{"compound": "monoclinic TaTiNb22", "space_group": "No. 12", "method": "SOGGA11", "remark": "doubtful: it includes the strain energy of another functional's geometry", "energy of mixing from TiNb11 and TaNb11 in the Cmmm structure [meV/atom]": -0.639}